First-principles data

Within DD-PBE0, substitutional Al replacing Hf at the monoclinic HfO2 (-111) twin boundary (charge -1, one solute atom per 1.32 nm²) (remark: not checked against measurements; no finite-size charge correction; the two grains differ in potential) is found to have an energy of the solute at its most stable segregation site minus that on a substitutional site in bulk HfO2 of -0.64 eV.
Within r2SCAN meta-GGA, a substitutional Au impurity at the Al site (Au_Al) in zinc-blende aluminum phosphide (remark: this charge state isn't settled) is found to have a r_min(Au–P), charge state q = +1 of 2.39 Å, a displacement of Au from the lattice site in charge state +1 of 0.13 Å, a r_min(Au–P), charge state q = 0 of 2.40 Å and a displacement of Au from the lattice site in charge state 0 of 0.17 Å.
The Si-Hf pair (Si_Al–Hf_Al) in theta-alumina (charge -1, spin 1/2, on the Al site with 4 O at a mean 1.77 Å and the Al site with 6 O at a mean 1.93 Å, about Cs symmetry, nucleus: O with 2 Al at 1.76 to 1.78 Å and 1 Hf at 2.04 Å, 2.04 Å from the atom with the most spin, mean of 2 alike) was studied in HSE06 hybrid DFT, where its isotropic ¹⁷O HFCC equals -29.4 MHz, its electron–nuclear dipolar coupling constant T for ¹⁷O (A∥ = A_iso + 2T) equals -7.64 MHz, its ¹⁷O quadrupole coupling constant equals -1.79 MHz, its quadrupolar asymmetry parameter ηQ equals 0.70, its spin density integrated over the atom's Voronoi cell equals 0.067 electrons and its site-projected net spin of s character (PAW sphere) equals 0.003 electrons.
Within r2SCAN+rVV10, Mg/W-codoped HfO2 in the antipolar Pbca phase, 3.12 cation% Mg and 3.12 cation% W (stress-free, one quasi-random Hf30MgWO64 cell) (remark: not checked against measurements) is found to have a relative energy with respect to the ferroelectric Pca2_1 phase of -19.3 meV per formula unit.
Within B3LYP-D4/C-PCM, the first transition state in the aqueous cleavage of the Si-O bond of Si(OH)2-O in the ring Si(OH)2O(SiH2O)3 (a cluster model of SiO2) by H2F3⁻ (3 further explicit waters, etchant at 1 mol/L, associative path; at this point: Si-F forms and H transfer) is found to have a distance between the central Si and the leaving O of 1.647 Å, an imaginary frequency magnitude of 147 cm^-1, a length of the forming Si–F bond of 2.146 Å and an angle between the forming bond and the leaving-group bond of 82 degrees.
Within r2SCAN meta-GGA, an O atom (bonded to 1 In and 2 Zn; 1.79 Å from the defect) at interstitial H (charge -1; as a hydroxyl; nearest metals Zn at 2.5 Å, In at 2.6 Å, In at 2.6 Å, Zn at 2.7 Å and In at 2.9 Å) in amorphous ternary oxide containing indium and zinc in a mole ratio of 2 to 1 (remark: such values missed their lab check; a learned potential made the glass; it may ionize in a larger cell; metals trap two of the electrons, and in HSE06 such forms are almost never as stable as charge +1; includes a lasting rearrangement of the glass) is found to have a NQCC C_Q for ¹⁷O of 4.82 MHz and a ηQ of 0.31.
Within HSE06 hybrid DFT, the Sn-P pair (Sn_Si–P_Si) in alpha-quartz silica [#154] (charge 0, spin 1/2, about C1 symmetry, nucleus: O with 1 Si at 1.60 Å and 1 Sn at 2.02 Å, 2.02 Å from the atom with the most spin) is found to have a smallest-magnitude principal value of the ¹⁷O hyperfine tensor of -59.1 MHz, an oxygen-17 hyperfine interaction tensor eigenvalue with the middle absolute value of -59.4 MHz, a largest-magnitude principal value of the ¹⁷O hyperfine tensor of -154 MHz and a core correction A1c to the ¹⁷O Fermi-contact hyperfine coupling of 25.4 MHz.
an N vacancy complexed with added chlorine near the interface of a Si2N2O film with its Si(001) substrate (0.2 Å into the Si from interface 1) was studied in HSE06 hybrid DFT (remark: one site in one model), where its net spin moment, q = 0 equals 0.00 μB, its minimum bond length at the Cl atom (Cl–Si bond), charge state 0 equals 2.107 Å and its IAO-based partial atomic charge on Cl at total charge 0 equals -0.11 e.
A C atom (bonded to H and 2 C) of intact adsorbed hexafluoroacetylacetone (enol) on hydroxylated h-La2O3(0001) with 10.0 OH nm⁻² (coverage 0.83 per nm²) was studied in HSE06 ΔSCF on r2SCAN+rVV10 geometries (remark: not checked against measurements; one of several forms of this termination; the surface is metastable, as it has a lower form; a bond of the surface opens; a little less sure, as it converged slowly), where its C 1s core-level shift relative to C bonded to H and 2 C in gas-phase Hhfac equals -3.97 eV.
Within ωB97M-V/C-PCM//B3LYP-D4 with no outer waters, the reaction [TeO(OH)2(H2O)] + C2H5NO2 ⇌ [TeO(C2H5NO2)(OH)2] + H2O in aqueous solution (ligand, in any protonation state: glycinate) (remark: not checked against measurements, and ωB97M-V/SMD's mean absolute error on binding constants is 9.3 log units) is found to have a base-10 logarithm of the equilibrium constant at 25 °C of 4.6.
Within optB88-vdW//rev-vdW-DF2, the reaction Si2H6* → SiH3SiH2* + H* on Si-terminated IrSi(011) (axes b < a < c) precovered with 5.1 F per nm² (1.57 nm² cell) (remark: the same calculation in rev-vdW-DF2 missed its lab check on clean surfaces' barriers; an adsorbed state may be short-lived; it may split as it lands) is found to have an activation energy from the adsorbed reactant of 0.14 eV.
The ligand transfer F* + Al(CH3)3 → CH3* + AlF(CH3)2, which hands CH3 to a top Ga atom (originally bonded to 3 F and 2 O) on fluorinated β-phase Ga2O3(010) with 11.6 F per square nanometre (1.37 nm² cell) was studied in RPBE//r2SCAN+rVV10 (remark: r2SCAN+rVV10 missed its lab check on barriers; a bond has opened before the start, over an unknown barrier; the saddle may be that of another motion; the surface is metastable, as it has a lower form), where its energy of the transition state relative to the isolated reactants equals -1.05 eV and its reverse activation energy from the adsorbed products equals 0.43 eV.
gaseous Fe(cod) (name: (1,5-cyclooctadiene)iron) was studied in PBE0-D3(BJ)//ωB97X-D3(BJ) (remark: not checked against measurements), where its ionization energy without geometry relaxation equals 5.45 eV and its adiabatic ionisation energy equals 5.22 eV.
an ordinary As-As bond with an additional hydrogen atom close to the interface between an Al2O3 overlayer and As-terminated In0.5Ga0.5As(001) (1.2 Å into the In0.5Ga0.5As from interface 2, the lower As-terminated (001) face of In0.5Ga0.5As against Al2O3) was studied in HSE06 hybrid DFT (remark: one site in one model), where its net spin moment, q = 0 equals 1 μB, its minimum bond length at the H atom (H–As bond), charge state 0 equals 1.515 Å, its IAO-based partial atomic charge on H at total charge 0 equals -0.01 e and its max. Hirshfeld spin per atom (As, q = 0) equals 0.66 μB.
Within RPBE on r2SCAN geometries, Sb interstitial migration in ditantalum nitride [#162] (remark: not checked against measurements) is found to have a migration energy in the (001) plane of 1.21 eV, a migration barrier in all three dimensions of 2.60 eV and a formation energy of the highest transition state for Sb migration, referenced to bulk Sb of 10.01 eV.
OH⁻-induced splitting of Ge(OH)F2-SiH3 (SiGe model cluster) at its Ge–Si bond under aqueous conditions (3 further explicit waters, etchant at 1 mol/L, associative path) was studied in LC-ωPBE-D3(BJ)/SMD//B3LYP-D4 (remark: this method missed its lab check; the change with temperature is unreliable; ωB97M-V's barriers for Ge and SiGe are far above those from measured etch rates), where its log10 of the pseudo-first-order Eyring rate constant per bond in s⁻¹ at 80 °C and 1 mol/L etchant equals -10.6.
Within HSE06 on r2SCAN geometries, an O atom (bonded to 2 In and 1 Ga; to 3 In and 1 Ga without the defect; 3.09 Å from the defect) at an O vacancy with one H 3.9 Å away (charge -1; as H on metal; the missing O was bonded to 1 In and 2 Ga; the metals nearest to the vacant site are In at 1.4 Å, Ga at 1.7 Å, Zn at 2.2 Å, Ga at 2.8 Å and Zn at 3.6 Å) in a-InGaZnO (In:Ga:Zn = 1:2:1) (remark: such values missed their lab check; a learned potential made the glass; metals trap two of the electrons, and in HSE06 such forms are almost never as stable as charge +1) is found to have a NQCC C_Q for ¹⁷O of 3.78 MHz.
Within HSE06 hybrid DFT, Sc,W-codoped polar orthorhombic ZrO2 (Pca2₁) with 6.25% Sc and 3.12% W on the cation sites (stress-free, one quasi-random Zr29Sc2WO64 cell) (remark: not checked against measurements) is found to have a computed electronic band gap (counting any defect levels) of 4.18 eV.
Within rev-vdW-DF2, a 3-atom Rh cluster on bare monoclinic WO3(001) (unreacted with the surface) (remark: the same calculation in r2SCAN+rVV10 missed its lab check; an atom lies within the surface; the flat form isn't level) is found to have an energy of the heaped or upright form relative to the flat-lying form of 0.57 eV.
HfI4 adsorbed on Hf/N-terminated HfN(100) was studied in rev-vdW-DF2, where its change in zero-point vibrational energy (ZPVE) upon adsorption equals 0.02 eV, its q_ads (Bader) equals -0.86 e, its ΔΦ upon adsorption (1 adsorbate per 1.03 nm²) equals 0.88 eV and its wavenumber of the stiffest harmonic adsorbate mode equals 159 cm^-1.
the reaction IrH(CO)4* → Ir(CO)4* + H* on Ir(111) precovered with 5.8 NH per nm² (1.03 nm² cell) was studied in harmonic transition-state theory on optB88-vdW//rev-vdW-DF2 (remark: the same calculation in rev-vdW-DF2 missed its lab check on clean surfaces' barriers; the layer rearranges into a higher form than its reference, and a lower one may exist; may be too fast, as any rise to the separated fragments isn't counted), where its log10(reaction probability per collision from the gas) at 300 °C, site blocking by the layer ignored equals 0.0.
Within PBE0-D3(BJ) on r2SCAN+rVV10 geometries, the reaction Si-C + H2 → Si-H + H-C of one molecule with one Si-C bond in hydrogenated amorphous SiCN with 21 atomic percent hydrogen (simulated as Si46N32C26H28) (at one 1.91 Å bond picked as typical, with the attacked Si bonded to 2 N and 2 C, and the leaving C to 1 H and 3 Si at angles of 97°, 112° and 127° to the bond) (remark: the same calculation in r2SCAN+rVV10 missed its lab check on reaction energies; the glass is a bond-switching model; this glass's gap and easiest reactions may be those of defects) is found to have an energy of reaction from the separated gas molecule and glass, negative when energetically favored of 1.48 eV.
(Ga, Y) co-doped layered hexagonal AlN with 4.17% Ga and 4.17% Y on the cation sites, layers held flat (stress-free, one quasi-random Al44Ga2Y2N48 cell) was studied in r2SCAN+rVV10 (remark: not checked against measurements), where its lattice parameter a equals 3.322 Å and its c-axis lattice constant equals 4.205 Å.
Within HSE06 hybrid DFT, the W-Al pair (W_Hf–Al_Zr) in HZO [#7] (polar orthorhombic phase, Hf and Zr in alternate (001) planes, charge -2, spin 3/2, about C1 symmetry, nucleus: Zr with 7 O at 2.05 to 2.24 Å, 3.42 Å from the atom with the most spin) is found to have a spin density integrated over the atom's Voronoi cell of 0.008 electrons, a site-projected net spin of s character (PAW sphere) of 0.003 electrons and a d contribution to the site's PAW-sphere spin magnetisation of 0.006 electrons.